Compound  Symmetry  Theory  Shear modulus μ [GPa]  Modulus of elasticity in tension [GPa]
NiAs-type ScTe  P6_3/mmc  r2SCAN meta-GGA  37  95
TiNbB3  Cmcm  r2SCAN meta-GGA  235  545